Calculated properties

optPBE-vdW gives a (001) thin film of CeSbTe (~9 Å thick, outermost Te replaced by Se) a near-Fermi-level density of states (DOS, window half-width ≈ 0.2 eV) of 2.212 states/eV per atom, a spin polarization ratio near the Fermi energy of 88.32 % and a maximum site-projected spin moment of 0.863 μ_B.
HSE06 hybrid DFT gives the La2PdGa(110) surface in P4/mmm (12.9 Å slab) a near-Fermi-level density of states (DOS, window half-width ≈ 0.2 eV) of 0.622 states/eV per atom.
HSE06 hybrid DFT predicts that Zr2O in P-3m1 has a near-Fermi-level density of states (DOS, window half-width ≈ 0.2 eV) of 0.241 states/eV per atom and an average Fermi velocity of 6.830 10⁵ m/s.
r2SCAN meta-GGA gives the TiTa6Nb2(11-20) surface in P-3m1 (4.6 Å slab) a near-Fermi-level density of states (DOS, window half-width ≈ 0.2 eV) of 1.413 states/eV per atom.
DFT (PBEsol) predicts that the RhAsTe(010) surface in P21/c (12.3 Å slab) has a near-Fermi-level density of states (DOS, window half-width ≈ 0.2 eV) of 0.341 states/eV per atom.
DFT (PBEsol) gives the (100) surface of MgLaIrSi2 in I-4m2 (8.2 Å film) a near-Fermi-level density of states (DOS, window half-width ≈ 0.2 eV) of 0.654 states/eV per atom.
DFT (PBEsol) gives a (100) thin film of BaMgGa3 (thickness ≈ 14 Å) a near-Fermi-level density of states (DOS, window half-width ≈ 0.2 eV) of 0.456 states/eV per atom.
DFT-LDA gives the RhPt3(111) surface in Pm-3m (6.7 Å slab) a near-Fermi-level density of states (DOS, window half-width ≈ 0.2 eV) of 2.301 states/eV per atom.
DFT-LDA predicts that ScCoBN in P4/nmm has a near-Fermi-level density of states (DOS, window half-width ≈ 0.2 eV) of 0.301 states/eV per atom.
HSE06 hybrid DFT predicts that the MoCo3Ni4(100) surface in I4/mmm (5.2 Å slab) has a near-Fermi-level density of states (DOS, window half-width ≈ 0.2 eV) of 0.237 states/eV per atom, a spin polarization ratio near the Fermi energy of -7.27 % and a maximum site-projected spin moment of 2.183 μ_B.
TM predicts that a (110) thin film of Zr2PdAl (thickness ≈ 11 Å) has a near-Fermi-level density of states (DOS, window half-width ≈ 0.2 eV) of 0.764 states/eV per atom.
r2SCAN meta-GGA gives the NbW2Si6(110) surface in I4/mmm (4.5 Å slab) a near-Fermi-level density of states (DOS, window half-width ≈ 0.2 eV) of 0.622 states/eV per atom.
r2SCAN meta-GGA predicts that the La2In(010) surface in Pnma (11.1 Å slab) has a near-Fermi-level density of states (DOS, window half-width ≈ 0.2 eV) of 1.400 states/eV per atom.
r2SCAN meta-GGA gives the YNb2Ru3(110) surface in P4/mmm (4.4 Å slab) a near-Fermi-level density of states (DOS, window half-width ≈ 0.2 eV) of 0.693 states/eV per atom.
LDA (VWN) gives Rh3In4 in R-3m a near-Fermi-level density of states (DOS, window half-width ≈ 0.2 eV) of 0.511 states/eV per atom.
DFT (PBEsol) predicts that the MnFe2Ge(110) surface in F-43m (7.9 Å slab) has a near-Fermi-level density of states (DOS, window half-width ≈ 0.2 eV) of 0.893 states/eV per atom, a spin polarization ratio near the Fermi energy of -7.76 % and a maximum site-projected spin moment of 2.983 μ_B.
r2SCAN meta-GGA gives a (001) thin film of DyTiGe (~8 Å thick, outermost Dy replaced by Lu) a near-Fermi-level density of states (DOS, window half-width ≈ 0.2 eV) of 0.595 states/eV per atom.
r2SCAN meta-GGA gives the TiGa2(001) surface in I41/amd (18.1 Å slab) a near-Fermi-level density of states (DOS, window half-width ≈ 0.2 eV) of 0.372 states/eV per atom.
HSE06 hybrid DFT gives the (110) surface of Co2Ni3 in I4/mmm (5.2 Å film) (remark: doubtful: the run may have ended in a false, metastable or unconverged electronic or spin state) a near-Fermi-level density of states (DOS, window half-width ≈ 0.2 eV) of 0.164 states/eV per atom, a spin polarization ratio near the Fermi energy of 37.13 % and a maximum site-projected spin moment of 2.329 μ_B.
DFT-LDA gives the V5Ir(010) surface in Cmmm (6.2 Å slab) a near-Fermi-level density of states (DOS, window half-width ≈ 0.2 eV) of 1.500 states/eV per atom.
DFT (PBEsol) gives ThAsS in P4/nmm a near-Fermi-level density of states (DOS, window half-width ≈ 0.2 eV) of 0.353 states/eV per atom.
DFT (PBEsol) gives the SrCa2Zn3(110) surface in P4/mmm (5.2 Å slab) a near-Fermi-level density of states (DOS, window half-width ≈ 0.2 eV) of 0.707 states/eV per atom.
DFT-LDA gives the CaNi4Si6(001) surface in I-42m (4.2 Å slab) (remark: doubtful) a near-Fermi-level density of states (DOS, window half-width ≈ 0.2 eV) of 0.440 states/eV per atom.
AM05 predicts that the Ca3Pt2Au(100) surface in Cmmm (9.8 Å slab) has a near-Fermi-level density of states (DOS, window half-width ≈ 0.2 eV) of 0.304 states/eV per atom.